DFT results

MgLaAu₂Zn₂ in P-3m1 / PBEsol / second-order elastic constant C33: 101.6 GPa / second-order elastic constant C44: 6.19 GPa / Poisson's ratio from the Hill-averaged bulk and shear moduli: 0.406
WCrN in P4/nmm / HSE12s / second-order elastic constant C33: 616.3 GPa / second-order elastic constant C44: 137.2 GPa / Poisson's ratio from the Hill-averaged bulk and shear moduli: 0.278 / polycrystalline P-wave velocity: 6.881 km s⁻¹ / transverse elastic wave velocity in the polycrystal: 3.814 km s⁻¹ / θ_D from the mean sound velocity: 580.5 K
Ta₃TiW₄ in P4/mmm / PBEsol / second-order elastic constant C33: 340.2 GPa / second-order elastic constant C44: 60.65 GPa / Poisson's ratio from the Hill-averaged bulk and shear moduli: 0.371 / polycrystalline P-wave velocity: 4.466 km s⁻¹ / transverse elastic wave velocity in the polycrystal: 2.019 km s⁻¹ / θ_D from the mean sound velocity: 267.4 K
SrNi2Si2N in I4/mmm / HSE06 / second-order elastic constant C33: 305.5 GPa / second-order elastic constant C44: 67.26 GPa / Poisson's ratio from the Hill-averaged bulk and shear moduli: 0.300 / polycrystalline P-wave velocity: 6.390 km s⁻¹ / transverse elastic wave velocity in the polycrystal: 3.413 km s⁻¹ / θ_D from the mean sound velocity: 467.3 K
Sr2PtNi3 in R-3m / PBEsol / second-order elastic constant C33: 168.4 GPa / second-order elastic constant C44: 41.84 GPa / Poisson's ratio from the Hill-averaged bulk and shear moduli: 0.319 / polycrystalline P-wave velocity: 4.190 km s⁻¹ / transverse elastic wave velocity in the polycrystal: 2.161 km s⁻¹ / θ_D from the mean sound velocity: 280.4 K
CaMgSe₂ in R-3m / AM05 / second-order elastic constant C33: 99.57 GPa / second-order elastic constant C44: 41.28 GPa / Poisson's ratio from the Hill-averaged bulk and shear moduli: 0.231 / polycrystalline P-wave velocity: 5.154 km s⁻¹ / transverse elastic wave velocity in the polycrystal: 3.047 km s⁻¹ / θ_D from the mean sound velocity: 353.0 K
KNaLi2Se2 in P4mm / PBEsol / second-order elastic constant C33: 35.31 GPa / second-order elastic constant C44: 13.23 GPa / Poisson's ratio from the Hill-averaged bulk and shear moduli: 0.267 / polycrystalline P-wave velocity: 4.040 km s⁻¹ / transverse elastic wave velocity in the polycrystal: 2.277 km s⁻¹ / θ_D from the mean sound velocity: 269.5 K
BaAuIn₃ in I4mm / PBEsol / second-order elastic constant C33: 78.81 GPa / second-order elastic constant C44: 27.60 GPa / Drude ħω_p (rms average over x, y and z): 5.178 eV / intraband plasma frequency ω_p (E ∥ ab): 5.427 eV / intraband plasma energy for polarisation parallel to the c axis: 4.639 eV / bulk resistivity × MFP, directional mean: 15.46 10⁻¹⁶ Ω m²
ordered Hg₀.₃₇₅Mg₀.₆₂₅S₀.₆₂₅Se₀.₃₇₅ in P3m1 / PBEsol / second-order elastic constant C33: 81.38 GPa / second-order elastic constant C44: 13.92 GPa / Poisson's ratio from the Hill-averaged bulk and shear moduli: 0.366 / polycrystalline P-wave velocity: 4.002 km s⁻¹ / transverse elastic wave velocity in the polycrystal: 1.839 km s⁻¹ / θ_D from the mean sound velocity: 211.3 K
calcite CaCO₃ in R-3c / PBEsol / second-order elastic constant C33: 85.89 GPa / second-order elastic constant C44: 34.71 GPa / Poisson's ratio from the Hill-averaged bulk and shear moduli: 0.323 / polycrystalline P-wave velocity: 6.764 km s⁻¹ / transverse elastic wave velocity in the polycrystal: 3.458 km s⁻¹ / θ_D from the mean sound velocity: 501.1 K; vs experimental value: C33 = 79.6 GPa (calcite, single crystal), C44 = 33.5 GPa (calcite), Poisson's ratio = 0.317 (calcite), longitudinal speed of sound = 6.64 km/s (calcite, isotropic polycrystal average), transverse speed of sound = 3.421 km/s (calcite, 298 K, Hill average from measured single-crystal stiffnesses, ultrasonic pulse), Debye temperature = 494.8 K (calcite, single crystal, 298 K, from elastic constants, Hill average from single-crystal elastic constants, ultrasonic pulse)
WNi₄ in R-3m / PBEsol / second-order elastic constant C33: 417.4 GPa / second-order elastic constant C44: 88.57 GPa / max. atomic spin moment m_s: 0.571 μB / Poisson's ratio from the Hill-averaged bulk and shear moduli: 0.412 / polycrystalline P-wave velocity: 4.941 km s⁻¹ / transverse elastic wave velocity in the polycrystal: 1.912 km s⁻¹
YRu₂Cu₂C in P4/mmm / HSE06 / second-order elastic constant C33: 238.2 GPa / second-order elastic constant C44: 27.99 GPa / Poisson's ratio from the Hill-averaged bulk and shear moduli: 0.352 / polycrystalline P-wave velocity: 5.615 km s⁻¹ / transverse elastic wave velocity in the polycrystal: 2.683 km s⁻¹ / θ_D from the mean sound velocity: 369.4 K
MgYNi₂Ga₂ in P-3m1 / PBEsol / second-order elastic constant C33: 125.8 GPa / second-order elastic constant C44: 38.87 GPa / Drude ħω_p (rms average over x, y and z): 5.492 eV / intraband plasma frequency ω_p (E ∥ ab): 5.915 eV / intraband plasma energy for polarisation parallel to the c axis: 4.530 eV / bulk resistivity × MFP, directional mean: 9.757 10⁻¹⁶ Ω m²
Cd₄SnTe₅ in I4/mmm / PBEsol / second-order elastic constant C33: 102.3 GPa / second-order elastic constant C44: 19.50 GPa / Poisson's ratio from the Hill-averaged bulk and shear moduli: 0.306 / polycrystalline P-wave velocity: 3.458 km s⁻¹ / transverse elastic wave velocity in the polycrystal: 1.829 km s⁻¹ / θ_D from the mean sound velocity: 201.1 K
YPt₃B₂ in P6/mmm / PBEsol / second-order elastic constant C33: 339.0 GPa / second-order elastic constant C44: 97.03 GPa / Drude ħω_p (rms average over x, y and z): 6.206 eV / intraband plasma frequency ω_p (E ∥ ab): 4.629 eV / intraband plasma energy for polarisation parallel to the c axis: 8.526 eV / bulk resistivity × MFP, directional mean: 8.967 10⁻¹⁶ Ω m²
Mg₂Y₃Ag in P4/mmm / PBEsol / second-order elastic constant C33: 61.53 GPa / second-order elastic constant C44: 34.61 GPa / Drude ħω_p (rms average over x, y and z): 3.060 eV / intraband plasma frequency ω_p (E ∥ ab): 3.152 eV / intraband plasma energy for polarisation parallel to the c axis: 2.866 eV / bulk resistivity × MFP, directional mean: 17.54 10⁻¹⁶ Ω m²
Co₂VSi₃ in P-4m2 / HSE06 / second-order elastic constant C33: 334.2 GPa / second-order elastic constant C44: 113.4 GPa / Poisson's ratio from the Hill-averaged bulk and shear moduli: 0.301 / polycrystalline P-wave velocity: 7.737 km s⁻¹ / transverse elastic wave velocity in the polycrystal: 4.130 km s⁻¹ / θ_D from the mean sound velocity: 588.7 K
ordered TiPdNiIn₀.₅Al₀.₅ in P-4m2 / PBEsol / second-order elastic constant C33: 191.6 GPa / second-order elastic constant C44: 78.51 GPa / Poisson's ratio from the Hill-averaged bulk and shear moduli: 0.373 / polycrystalline P-wave velocity: 5.293 km s⁻¹ / transverse elastic wave velocity in the polycrystal: 2.383 km s⁻¹ / θ_D from the mean sound velocity: 329.5 K
Cs₂Ca₂SbBi in P4mm / HSE06 / second-order elastic constant C33: 25.16 GPa / second-order elastic constant C44: 5.90 GPa / Poisson's ratio from the Hill-averaged bulk and shear moduli: 0.268 / polycrystalline P-wave velocity: 2.645 km s⁻¹ / transverse elastic wave velocity in the polycrystal: 1.489 km s⁻¹ / θ_D from the mean sound velocity: 138.9 K
BeAg₂SiS₄ in I-42m / BEEF-vdW / second-order elastic constant C33: 108.7 GPa / second-order elastic constant C44: 26.97 GPa / maximum phonon frequency at Γ (simulation cell): 571.0 cm⁻¹ / Poisson's ratio from the Hill-averaged bulk and shear moduli: 0.324 / polycrystalline P-wave velocity: 4.926 km s⁻¹ / transverse elastic wave velocity in the polycrystal: 2.516 km s⁻¹
Sr₂SbBr in I4₁/amd / PBEsol / second-order elastic constant C33: 41.01 GPa / second-order elastic constant C44: 12.01 GPa / Poisson's ratio from the Hill-averaged bulk and shear moduli: 0.238 / polycrystalline P-wave velocity: 3.372 km s⁻¹ / transverse elastic wave velocity in the polycrystal: 1.976 km s⁻¹ / θ_D from the mean sound velocity: 199.5 K
LaRh2Zn4 in I4/mmm / PBEsol / second-order elastic constant C33: 246.8 GPa / second-order elastic constant C44: 28.66 GPa / Poisson's ratio from the Hill-averaged bulk and shear moduli: 0.350 / polycrystalline P-wave velocity: 4.565 km s⁻¹ / transverse elastic wave velocity in the polycrystal: 2.191 km s⁻¹ / θ_D from the mean sound velocity: 291.4 K
HfZrN₂O in I4mm / BEEF-vdW / second-order elastic constant C33: 259.6 GPa / second-order elastic constant C44: 19.13 GPa / Poisson's ratio from the Hill-averaged bulk and shear moduli: 0.379 / polycrystalline P-wave velocity: 5.911 km s⁻¹ / transverse elastic wave velocity in the polycrystal: 2.608 km s⁻¹ / θ_D from the mean sound velocity: 335.8 K
PdAuIn₄ in P4/mmm / HSE06 / second-order elastic constant C33: 112.7 GPa / second-order elastic constant C44: 37.20 GPa / Poisson's ratio from the Hill-averaged bulk and shear moduli: 0.313 / polycrystalline P-wave velocity: 3.632 km s⁻¹ / transverse elastic wave velocity in the polycrystal: 1.894 km s⁻¹ / θ_D from the mean sound velocity: 222.7 K
BaLaAu2Sn2 in P-3m1 / PBEsol / second-order elastic constant C33: 58.52 GPa / second-order elastic constant C44: 24.08 GPa / Poisson's ratio from the Hill-averaged bulk and shear moduli: 0.277 / polycrystalline P-wave velocity: 3.238 km s⁻¹ / transverse elastic wave velocity in the polycrystal: 1.797 km s⁻¹ / θ_D from the mean sound velocity: 197.2 K
In₅GaAs₃Bi₃ in P3m1 / PBEsol / second-order elastic constant C33: 79.32 GPa / second-order elastic constant C44: 15.37 GPa / Poisson's ratio from the Hill-averaged bulk and shear moduli: 0.328 / polycrystalline P-wave velocity: 3.199 km s⁻¹ / transverse elastic wave velocity in the polycrystal: 1.618 km s⁻¹ / θ_D from the mean sound velocity: 170.3 K
YTaGa in P4/nmm / PBEsol / second-order elastic constant C33: 151.8 GPa / second-order elastic constant C44: 51.27 GPa / Drude ħω_p (rms average over x, y and z): 3.504 eV / intraband plasma frequency ω_p (E ∥ ab): 4.127 eV / bulk resistivity × MFP, directional mean: 19.07 10⁻¹⁶ Ω m² / basal-plane ρλ: 14.20 10⁻¹⁶ Ω m²
MgGeO3 in R32 / LDA / second-order elastic constant C33: 374.4 GPa / second-order elastic constant C44: 108.9 GPa / Poisson's ratio from the Hill-averaged bulk and shear moduli: 0.267 / polycrystalline P-wave velocity: 8.211 km s⁻¹ / transverse elastic wave velocity in the polycrystal: 4.631 km s⁻¹ / θ_D from the mean sound velocity: 726.3 K; vs experimental value: MgGeO3 (ilmenite structure, R-3): longitudinal speed of sound = 7.97 km/s (polycrystal), transverse speed of sound = 4.21 km/s (polycrystal)
Ni₃Ag₃Sn₂ in P-6m2 / PBEsol / second-order elastic constant C33: 217.9 GPa / second-order elastic constant C44: 43.14 GPa / Poisson's ratio from the Hill-averaged bulk and shear moduli: 0.364 / polycrystalline P-wave velocity: 4.319 km s⁻¹ / transverse elastic wave velocity in the polycrystal: 1.999 km s⁻¹ / θ_D from the mean sound velocity: 270.1 K
HfGeO₄ in I4₁/amd / LDA / second-order elastic constant C33: 486.1 GPa / second-order elastic constant C44: 94.41 GPa / maximum phonon frequency at Γ (simulation cell): 916.6 cm⁻¹ / Poisson's ratio from the Hill-averaged bulk and shear moduli: 0.319 / polycrystalline P-wave velocity: 6.770 km s⁻¹ / transverse elastic wave velocity in the polycrystal: 3.488 km s⁻¹
BiCuO₂ in P6₃/mmc / LDA / second-order elastic constant C33: 216.8 GPa / second-order elastic constant C44: 6.76 GPa / Poisson's ratio from the Hill-averaged bulk and shear moduli: 0.425
LaRuZnB2 in I-4m2 / HSE06 / second-order elastic constant C33: 172.6 GPa / second-order elastic constant C44: 57.78 GPa / Poisson's ratio from the Hill-averaged bulk and shear moduli: 0.258 / polycrystalline P-wave velocity: 5.424 km s⁻¹ / transverse elastic wave velocity in the polycrystal: 3.096 km s⁻¹ / θ_D from the mean sound velocity: 416.3 K